Computed values

| compound | symmetry | method | N(E) within ~0.2 eV of E<sub>F</sub> [states/eV per atom] | ⟨v<sub>F</sub>⟩ [10⁵ m/s] |
|---|---|---|---|---|
| ZrAg2 | I4/mmm | PBEsol | 0.534 | 2.531 |